First-principles data

crystal & space group & functional & remark & enthalpy of mixing ΔH$_{mix}$ from the P$\bar{3}$1m end members MnPd$_{2}$O$_{6}$ and MnPt$_{2}$O$_{6}$ [meV/atom] \\
\hline
MnPdPtO6 & P312 & HSE06 hybrid DFT & doubtful: it includes the strain energy of another functional's geometry & -2.910 \\